DFT results

With transition-state theory on optB88-vdW//r2SCAN+rVV10, we obtain for the reaction [C5H7O2]* + RuO4 → [C5H7O2]O2RuO2* at a full inhibitor layer of acetylacetone (enol) (bound by Hacac → C5H7O2* + ½ H2; 3.4 per nm²) on bare TiN(100) (1.78 nm² cell, gas at 10 Pa) (remark: not checked against measurements; each molecule is taken to wait as the bound ion; its electronic state is in doubt; the adsorbed precursor is ionized, so this holds only at about one per cell; the product can fall back, so it assumes a further step that takes 1 s; with estimated vibrations) a log10 of the net rate per site in s⁻¹, ignoring competing reactions (150 °C) of -3.2, a log10 of the net rate per site in s⁻¹, ignoring competing reactions (250 °C) of -1.1 and a log10 of the net rate per site in s⁻¹, ignoring competing reactions (350 °C) of -1.2.

Calculations on an unsupported (100) nanosheet comprising 8 cationic layers of orthorhombic Pbcn-Hf0.5Zr0.5O2 (Miller indices referred to a 4.9 × 5.7 × 5.2 Å cell, alternating Hf and Zr planes, clean surface) with LDA on r2SCAN+rVV10 geometries (remark: not checked against measurements) yield a surface energy (mean of both faces) of 2.1 J/m², an energy relative to the bulk monoclinic (P21/c) phase of 670.8 meV per cation, an energy of the crystal that it was cut from relative to the bulk monoclinic (P21/c) phase of 194.4 meV per cation and a magnitude of the difference between its faces' vacuum levels of 0.00 eV.

Calculations on the gas-phase reaction ZnMe(nBu) → ZnMe + nBu with a collision-limit estimate on PBE0-D3(BJ) (remark: not checked against measurements) yield a log10 of an upper bound on the high-pressure rate constant in s⁻¹ (200 °C) of -11.5, a log10 of an upper bound on the high-pressure rate constant in s⁻¹ (300 °C) of -6.3 and a log10 of an upper bound on the high-pressure rate constant in s⁻¹ (400 °C) of -2.6.

With rev-vdW-DF2//r2SCAN+rVV10, we obtain for AlCl3 adsorbed on chlorinated α-Al2O3(0001), with 5.1 terminal Cl and 5.1 bridging OH per nm² (molecular adsorbate, areal density 0.73 nm⁻²) (remark: not checked against measurements) an adsorption energy (against half a free Al2Cl6 molecule) of 0.03 eV.

Calculations on boron on the gallium site in ZnInGaO4 (indium gallium zinc oxide) (space group R3m) with DD-RSH-CAM (remark: the carriers may be the host's own; a charge may not be stable; the host's gap may be too wide) yield a transition level above valence band (+2/+1) of 1.71 eV and a transition level below conduction band (+2/+1) of 2.76 eV.

Calculations on N incorporated in place of trivalent C (bonded to three Si) near the interface between SiO2 and basal-plane 4H-SiC (in the 4H-SiC, 1.0 Å away from interface 2 with SiO2, C face (000-1)) with DFT-r2SCAN (remark: one site in one model; not checked against measurements) yield a passivation reaction energy (negative if exothermic) exchanging atoms with N2 molecules and graphite (Fermi level at mid-gap of 4H-SiC) of -3.26 eV.

Calculations on dissolved Zn in ZrN (zirconium nitride) (space group Fm-3m) (element-rich limits at μ_i = μ_i(pure element) or where a vacancy formation energy reaches zero, other compounds neglected) with PBEsol on r2SCAN geometries (remark: the same calculation in r2SCAN missed its lab check) yield an equilibrium activation energy of diffusion by N vacancies, from its most stable site (Zr-rich) of 2.91 eV and an equilibrium activation energy of diffusion by N vacancies, from its most stable site (N-rich) of 11.46 eV.

With a collision-limit estimate on ωB97M-V//PBE0-D3(BJ), we obtain for the gas-phase reaction TiFCl3 → TiFCl2 + Cl (remark: not checked against measurements) a log10 of an upper bound on the high-pressure rate constant in s⁻¹ (200 °C) of -22.0, a log10 of an upper bound on the high-pressure rate constant in s⁻¹ (300 °C) of -15.2 and a log10 of an upper bound on the high-pressure rate constant in s⁻¹ (400 °C) of -10.4.

With r2SCAN+rVV10, we obtain for hydroxylated α-cristobalite SiO2(101) with 4.9 single silanols per nm², after adsorption of 1.2 HF per nm² (cell area 1.63 nm²) (remark: from a provisional projection) a mean H-O ICOHP (added H bonded to 1 O) of -9.36 eV and a mean H-O bond order ICOBI (added H bonded to 1 O) of 0.77.

Calculations on the isolated neutral Ar–Co diatomic system (lowest state found, referenced to the free atoms) with scalar-relativistic MP2 (remark: not checked against measurements; far from CCSD(T), as second order isn't enough) yield an interaction energy (1.3 Å apart) of 16.58 eV.

Calculations on BF3/OH:4H-SiC(0001), with each top-layer Si bonded to a single OH (molecular adsorbate, areal density 1.02 nm⁻²) with r2SCAN+rVV10 (remark: an idealized termination) yield a shortest bond from adsorbate B to surface O of 1.63 Å, a shortest hydrogen bond (O-H···F, from the surface's H to the acceptor) of 1.66 Å and a largest change in B-F bond length on adsorption of 0.069 Å.

Calculations on the reaction BH2N(C(CH3)(NCH(CH3)2))(CH(CH3)2)* → iPr-amd* + BH2* on Cu(111) (iPr-amd: N,N'-diisopropylacetamidinate) with harmonic transition-state theory on r2SCAN+rVV10//rev-vdW-DF2 (remark: the same calculation in rev-vdW-DF2 missed its lab check on barriers) yield a log10 of the forward rate constant in s⁻¹ (200 °C) of 1.6, a log10 of the forward rate constant in s⁻¹ (300 °C) of 3.6, a log10 of the forward rate constant in s⁻¹ (400 °C) of 5.1, a log10 of the backward rate constant in s⁻¹ (300 °C, per site at unit coverages) of 10.6 and a log10 of the reaction probability per collision from the gas (300 °C) of -2.3.

With scalar-relativistic Hartree-Fock, we obtain for an isolated pair of neutral Br and Ru atoms (lowest electronic state found, head-on collision, by centre-of-mass energy) (remark: not checked against measurements) a distance of closest approach (at 1000 eV) of 0.640 Å and a distance of closest approach (at 3000 eV) of 0.4611 Å.

Calculations on the O-site N dopant in amorphous InGaZnO (In/Ga/Zn = 1/4/1) (on a threefold-coordinated O site with Ga neighbors at 1.83, 1.87 and 1.97 Å in the pristine host) with DFT-HSE06 (remark: a learned potential made the glass; not checked against measurements, and a related check on crystals missed; the RPA puts such levels lower in energy; one site in one model) yield a transition level below conduction band (+1/-1) of 1.31 eV.

With harmonic transition-state theory on optB88-vdW//rev-vdW-DF2, we obtain for the reaction OH* → H* + O* on Si-terminated TaSi2(10-12) (remark: the same calculation in rev-vdW-DF2 missed its lab check on barriers) a log10 of the forward rate constant in s⁻¹ (200 °C) of 6.4, a log10 of the forward rate constant in s⁻¹ (300 °C) of 7.5 and a log10 of the forward rate constant in s⁻¹ (400 °C) of 8.4.

Calculations on dissociative electron capture by gaseous PF2Cl to give PF2 + Cl⁻ with B2GP-PLYP-D3(BJ)//ωB97X-D3(BJ) (remark: not checked against measurements) yield a thermochemical threshold energy at 0 K of 0.07 eV.

Calculations on BCl3 adsorption on diamond(100)-(2 × 1) with both dimer atoms each bearing one H (molecular adsorbate, areal density 0.99 nm⁻²) with HSE06-D3//r2SCAN+rVV10 (remark: not checked against measurements) yield an adsorption energy (negative if bound) of -0.36 eV.

With ωB97X-D3(BJ), we obtain for the gas-phase oxidative addition Ru(acac)2(CO) + NH3 → RuH(acac)2(NH2)(CO) (acac: acetylacetonate) (remark: a species has a lower, rearranged form; the path may end in a higher isomer of the product) a N-H distance (broken bond, in the product) of 3.64 Å, a N-H Mayer bond order (broken bond, in the product) of 0.05, a Ru-N distance (new bond in the product) of 1.94 Å, a Ru-N Mayer bond order (new bond in the product) of 1.06, a Ru-H distance (new bond in the product) of 1.76 Å and a Ru-H Mayer bond order (new bond in the product) of 0.40.

Calculations on a substitutional nitrogen impurity (N_O) in an amorphous oxide of Ga and Zn in the atomic ratio 1:2 (O site originally coordinated by two Ga (1.86, 1.87 Å) and one Zn (2.00 Å), Fermi level at the CBM, referenced to ½N2 and ½O2) with DFT-HSE06 (remark: a learned potential made the glass; not checked against measurements, and a related check on crystals missed; one site in one model) yield a formation energy (charge +1) of 5.64 eV and a formation energy (charge -1) of 3.24 eV.

Calculations on a Si atom (bonded to 2 O at 1.61 to 1.62 Å and 2 Si at 2.31 to 2.35 Å; bonded to the added O; 0.8 Å into the Si0.75Ge0.25 from the interface) at interstitial O (charge 0; 0.3 Å into the Si0.75Ge0.25 from the interface) in a stack of SiO2 on Si0.75Ge0.25(110) strained to Si with r2SCAN ΔSCF on HSE06 geometries (remark: atoms' shifts narrowly missed their lab check; one small model of the interface; the frozen core made Si's shifts 12% too large in test molecules) yield a core-level Si 2p binding-energy shift (relative to the mean line inside the Si0.75Ge0.25 without the defect) of 1.53 eV.

With rev-vdW-DF2//r2SCAN+rVV10, we obtain for the reaction GaCl2* + F* → Ga vacancy + GaFCl2(g) at a top Ga atom (originally bonded to 5 F) on GaF3(01-12) surface at its five-coordinated site (cell area 2.01 nm²) (remark: not checked against measurements; a state may be metastable) a desorption energy of the etch product of 2.83 eV.

Calculations on the isolated neutral Ca–Au diatomic system (sign convention: + for a positive Au end, state: lowest found) with scalar-relativistic r2SCAN yield a dipole moment (0.3 Å apart) of 3.02 D, a dipole moment (0.35 Å apart) of 0.47 D, a dipole moment (0.4 Å apart) of 1.76 D, a dipole moment (0.45 Å apart) of -1.13 D, a dipole moment (0.5 Å apart) of -1.73 D and a dipole moment (0.6 Å apart) of -4.46 D.

With rev-vdW-DF2//r2SCAN+rVV10, we obtain for the reaction MoF5* + H2 → MoHF4* + HF on AlN(0001), with NH2 on three in four of the top Al atoms and NH3 on the rest, carrying the product of N-H* + MoF6 → N-MoF5* + HF (1.00 nm² cell) (remark: not checked against measurements; the adsorbed by-product has given its proton to another atom; the polar slab has an unscreened field; the precursor's own reaction is doubtful; the reference surface relaxed to a lower form) a reaction energy (from the separated reactants to the adsorbed products) of 0.79 eV and a desorption energy of the gaseous product of 0.23 eV.

Calculations on the reaction SiHN(CH3)2* → SiN(CH3)2* + H* on Mo(321) with harmonic transition-state theory on rev-vdW-DF2 (remark: this method missed its lab check on barriers) yield a log10 of the forward rate constant in s⁻¹ (200 °C) of 12.9, a log10 of the forward rate constant in s⁻¹ (300 °C) of 13.0, a log10 of the forward rate constant in s⁻¹ (400 °C) of 13.0 and a log10 of the backward rate constant in s⁻¹ (300 °C, per site at unit coverages) of 7.6.

Calculations on the isolated neutral As–Nb diatomic system (sign convention: + for a positive Nb end, state: lowest found) with scalar-relativistic r2SCAN yield a dipole moment (2.2 Å apart) of 4.04 D.

Calculations on the reaction Al* + 3 F* + 3 Zn(C2H5)2(g) → Al vacancy + Al(C2H5)3(g) + 3 ZnF(C2H5)(g) at a top Al atom (originally bonded to 5 F) on α-AlF3(01-12) at its fivefold site (1.92 nm² cell) with RPBE//r2SCAN+rVV10 (remark: r2SCAN+rVV10 missed its lab check on which materials etch) yield an overall reaction energy per atom removed of 5.38 eV.

With rev-vdW-DF2, we obtain for AlCl overlayer on Rh(211) (A = 1.07 nm²) a work function (7.5 per nm²) of 5.27 eV, a mean Bader charge per adsorbate (7.5 per nm²) of 1.13 e, a work function (9.4 per nm²) of 5.13 eV, a mean Bader charge per adsorbate (9.4 per nm²) of 1.13 e, a work function (11.2 per nm²) of 5.81 eV and a mean Bader charge per adsorbate (11.2 per nm²) of 1.16 e.

Calculations on MnP-type rhodium silicide (crystal structure from r2SCAN, cell edges b, a, c in order of increasing length) with r2SCAN + SOC + Boltzmann transport with a constant mean free path (remark: the same calculation in r2SCAN missed its lab check; the mean Hall coefficient's sign depends on the scattering that is assumed; so anisotropic that a polycrystal's value can lie far from the mean) yield an ordinary weak-field Hall coefficient at 295 K (negative if electron-like) (field along a) of 1.16 ×10⁻¹⁰ m³/C, an ordinary weak-field Hall coefficient at 295 K (negative if electron-like) (field along b) of 2.50 ×10⁻¹⁰ m³/C, an ordinary weak-field Hall coefficient at 295 K (negative if electron-like) (field along c) of -4.35 ×10⁻¹⁰ m³/C and an ordinary weak-field Hall coefficient at 295 K (negative if electron-like) (averaged over directions) of -0.231 ×10⁻¹⁰ m³/C.

With LAK ΔSCF on r2SCAN geometries, we obtain for a Ti atom (bonded to 4 N at 1.94 to 2.15 Å and 1 O at 1.95 Å; 2.2 Å from the defect's centre; in the electrode's outer plane) at an N vacancy (in the electrode's outer plane) in a stack of stack of HfO2 (monoclinic, (010) orientation) between TiN(001) electrodes with its oxygen content raised by 3.7 atoms/nm² (remark: atoms' shifts narrowly missed their lab check; one small model of the interface) a core-level Ti 2p3/2 binding energy (from the Fermi level, calibrated to one measured line) of 455.34 eV and a core-level Ti 2p binding-energy shift (relative to the mean line inside the electrode without the defect) of 0.51 eV.

With LAK, we obtain for SrCd (space group Pm-3m) (r2SCAN structure) a ballistic conductance per area (across the (001) plane) of 0.491 ×10¹⁵ S/m², a ballistic conductance per area (across the (110) plane) of 0.558 ×10¹⁵ S/m² and a ballistic conductance per area (across the (111) plane) of 0.596 ×10¹⁵ S/m².

With HSE06 on r2SCAN+rVV10 geometries, we obtain for germanium-doped Hf0.5Zr0.5O2 in the polar Pca2_1 phase, Ge on 6.25% of cation sites ((111) film, in-plane biaxial strain +1%, a single quasi-random Hf15Zr15Ge2O64 configuration) (remark: not checked against measurements) a calculated band gap (counting any defect levels) of 5.6 eV.

Calculations on an ordered alloy with C on 1 of 8 P sites in InP (indium phosphide) (space group F-43m) (F-43m In8P7C simulation cell, zero net charge) with RPBE yield a mean lattice constant a (of the host's cell) of 5.908 Å.